Computed values

Q: What does MS-B86bl give for Pd7In intermetallic [I4/mmm, #139] (remark: doubtful: it includes the strain energy of another functional's geometry)?
A: The enthalpy of formation is -0.2 eV/atom.

Q: What does GFN1-xTB (tight binding) give for the titanium telluride Ti7Te [Fm-3m, #225] (external pressure of 6 GPa)?
A: The average volume per atom is 18 Å³/atom.

Task: estimate the r2SCAN result for FeAu intermetallic [R-3m, #166] (AFM stacking of FM (0001) layers).
Answer: calculated energy band gap 0.0 eV

Task: estimate the PET-OMat-S (machine-learned potential) result for PdAgZnGa intermetallic [F-43m, #216].
Answer: wavenumber of the lowest-lying optical phonon at the Brillouin zone centre (negative if imaginary) 96.80 cm^-1

Task: estimate the r2SCAN+rVV10 result for PtSSe [P63mc, #186].
Answer: average volume per atom 21 Å³/atom

Q: What does EAM (force field) give for Fe2Co3PtNi2 intermetallic [Cmmm, #65]?
A: The modulus of rigidity (Hill average) is 54.05 GPa, the VRH Young's modulus is 146.8 GPa, the VRH Poisson's ratio is 0.358, the polycrystalline longitudinal sound velocity is 4.734 km s⁻¹, the polycrystalline transverse sound velocity is 2.224 km s⁻¹ and the Debye temperature from elastic constants is 331.0 K.

Task: estimate the PBEsol result for CaTiS3 (calcium titanium sulfide) [Pm-3m, #221].
Answer: average volume per atom 20 Å³/atom

Experiment gives unstrained InF3 (R-3c) a band gap of 8.2 eV.
Task: estimate the PBEsol result for InF3 (indium(III) fluoride) [R-3c, #167] ((0001) biaxial strain, ε∥ = +1.5%, ε⊥ = 0).
Answer: calculated minimum direct band gap 4.123 eV

Task: estimate the PBEsol result for SnPbSeTe [I-4m2, #119].
Answer: a-axis lattice constant 6.221 angstrom, lattice parameter c 12.38 angstrom, mass density 7.380 g cm⁻³ and mean nearest-neighbour distance 3.017 angstrom

Task: estimate the DD-r2SCANH result for C6H8O4 [P1, #1] (external pressure of 4 GPa) (remark: doubtful: the cell's symmetry or starting geometry may have kept it from a lower structure).
Answer: calculated energy band gap 6.5 eV

Q: What does SOGGA give for ZrNi2In5 intermetallic [I4/mmm, #139]?
A: The mean density of states in a window of roughly ±0.2 eV centred on EF is 0.367 states/eV per atom.

Task: estimate the rVV10 result for C10H18 [P21/c, #14] (external pressure of 1.5 GPa).
Answer: directionally averaged hole effective mass (harmonic mean) 1.913 m0